Task: estimate the GGA-PBEsol result for SrMoO4 (C2/c) (with the lattice vectors of HgMoO4).
Answer: directional harmonic mean hole mass ⟨1/mh*⟩⁻¹ 1.724 m_e

Q: What does HLE16 give for SnPt2O6 (C2/m) (remark: doubtful)?
A: The directional harmonic mean hole mass ⟨1/mh*⟩⁻¹ is 3.082 m_e.

Q: What does GGA-PBEsol give for OsN3O3Br (P63mc) (remark: doubtful)?
A: The directional harmonic mean hole mass ⟨1/mh*⟩⁻¹ is 3.289 m_e.

Q: What does r²SCAN+D3(BJ) give for C3H5N9 (P-1) (remark: doubtful)?
A: The directional harmonic mean hole mass ⟨1/mh*⟩⁻¹ is 5.403 m_e.

Task: estimate the HLE17 result for In6Se5S (P3m1).
Answer: directional harmonic mean hole mass ⟨1/mh*⟩⁻¹ 0.303 m_e

Q: What does r2SCAN meta-GGA give for Ga7N2P5 (I-4m2)?
A: The directional harmonic mean hole mass ⟨1/mh*⟩⁻¹ is 0.228 m_e and the median photon energy hν for optical transitions is 5.186 eV.

Task: estimate the r²SCAN+D3(BJ) result for C2HgN2Se2 (P21/c) (-1% [010] uniaxial strain) (remark: doubtful).
Answer: directional harmonic mean hole mass ⟨1/mh*⟩⁻¹ 1.208 m_e

Q: What does rVV10 give for Kr (Fm-3m) (remark: doubtful)?
A: The directional harmonic mean hole mass ⟨1/mh*⟩⁻¹ is 1.606 m_e.

Q: What does HSE06 hybrid DFT give for Cd2TaN3 (C2/m) (remark: doubtful)?
A: The directional harmonic mean hole mass ⟨1/mh*⟩⁻¹ is 0.659 m_e.

Q: What does optB88-vdW give for C6H18AlCl3N2 (Pnma) (+1% [100] uniaxial strain) (remark: doubtful)?
A: The directional harmonic mean hole mass ⟨1/mh*⟩⁻¹ is 3.195 m_e.

Task: estimate the TASK result for ZrTiO4 (P-421m) (+1% uniaxial strain along [001]).
Answer: directional harmonic mean hole mass ⟨1/mh*⟩⁻¹ 2.503 m_e

Task: estimate the r2SCAN meta-GGA result for In3GaTa4O16 (C2).
Answer: directional harmonic mean hole mass ⟨1/mh*⟩⁻¹ 2.222 m_e

Q: What does AM05 give for Cs2InSb (P21/m) (-0.5% [010] uniaxial strain)?
A: The directional harmonic mean hole mass ⟨1/mh*⟩⁻¹ is 0.940 m_e, the E_strain is 0.095 meV atom⁻¹ and the uniaxial stress (tension positive) is -0.131 GPa.

Q: What does r2SCAN meta-GGA give for Pb2Lu2O5 (P4/mmm) (with the lattice vectors of Ba2Lu2O5)?
A: The directional harmonic mean hole mass ⟨1/mh*⟩⁻¹ is 0.787 m_e, the elastic constant C11 is 80.59 GPa, the elastic constant C12 is 171.3 GPa, the elastic constant C13 is 51.96 GPa and the elastic constant C33 is 115.6 GPa.

Task: estimate the r²SCAN+D4 result for Cs2UO2Cl4 (C2/m) (+2.25% biaxial strain in the (001) plane) (remark: doubtful).
Answer: directional harmonic mean hole mass ⟨1/mh*⟩⁻¹ 5.664 m_e

Q: What does TM give for AlGeTaO6 (P42nm)?
A: The directional harmonic mean hole mass ⟨1/mh*⟩⁻¹ is 1.631 m_e.

Q: What does DFT-LDA give for C3H12AlN (R3m) (with the lattice vectors of C3H12GaN)?
A: The directional harmonic mean hole mass ⟨1/mh*⟩⁻¹ is 2.806 m_e.

Task: estimate the GGA-PBEsol result for Ge4SO7 (R3) (remark: doubtful).
Answer: directional harmonic mean hole mass ⟨1/mh*⟩⁻¹ 1.337 m_e

Q: What does vdW-DF give for Cs2NiF6 (Fm-3m)?
A: The directional harmonic mean hole mass ⟨1/mh*⟩⁻¹ is 4.445 m_e.

Q: What does SOGGA give for Ca2Lu2O5 (P4/mmm) (remark: doubtful)?
A: The directional harmonic mean hole mass ⟨1/mh*⟩⁻¹ is 1.733 m_e.

Task: estimate the r2SCAN meta-GGA result for Ag4CuBr5 (R3m).
Answer: directional harmonic mean hole mass ⟨1/mh*⟩⁻¹ 1.107 m_e

Q: What does DFT-LDA give for palmierite-type Sr3V2O8 ((0001)-plane biaxial strain: +3%, cell clamped out of plane)?
A: The directional harmonic mean hole mass ⟨1/mh*⟩⁻¹ is 2.207 m_e.

Q: What does DFT-LDA give for KAuS2 (Cmcm) (with the lattice vectors of RbAuS2)?
A: The directional harmonic mean hole mass ⟨1/mh*⟩⁻¹ is 1.200 m_e.

Task: estimate the r2SCAN meta-GGA result for SrAu2GeS2Se2 (P21212).
Answer: directional harmonic mean hole mass ⟨1/mh*⟩⁻¹ 0.660 m_e

Q: What does TASK give for Hf3PtS7Se (P3m1)?
A: The directional harmonic mean hole mass ⟨1/mh*⟩⁻¹ is 0.364 m_e.

Q: What does HSE06+D3 give for InSeBr (P3m1) (remark: doubtful)?
A: The directional harmonic mean hole mass ⟨1/mh*⟩⁻¹ is 0.482 m_e.

Q: What does r2SCAN meta-GGA give for Bi2GeO5 (Cmc21) (under biaxial strain of -1% in the (100) plane)?
A: The directional harmonic mean hole mass ⟨1/mh*⟩⁻¹ is 1.526 m_e, the E_strain is 1.308 meV atom⁻¹ and the mean in-plane stress σ∥ (positive = tensile) is -1.160 GPa.

Q: What does GLLB-SC give for ilmenite-type CaSnO3 (under biaxial strain of -1.5% in the (0001) plane) (remark: doubtful)?
A: The directional harmonic mean hole mass ⟨1/mh*⟩⁻¹ is 2.872 m_e.

Q: What does r2SCAN meta-GGA give for In2CN2O2 (P-3m1) (remark: doubtful)?
A: The directional harmonic mean hole mass ⟨1/mh*⟩⁻¹ is 1.354 m_e.

Task: estimate the DFT-LDA result for RbKBrI (P4/mmm).
Answer: directional harmonic mean hole mass ⟨1/mh*⟩⁻¹ 1.070 m_e, Voigt–Reuss–Hill shear modulus 7.82 GPa, Young's modulus E in the Hill approximation 20.28 GPa, elastic constant C11 27.84 GPa and elastic constant C12 19.38 GPa

Task: estimate the rVV10 result for C8H8BrNO2 (P21) (remark: doubtful).
Answer: directional harmonic mean hole mass ⟨1/mh*⟩⁻¹ 8.756 m_e

Q: What does r²SCAN+rVV10 give for H5NCl2 (Imm2) ([010]–[001] shear strain: +5.4%) (remark: doubtful)?
A: The directional harmonic mean hole mass ⟨1/mh*⟩⁻¹ is 3.973 m_e.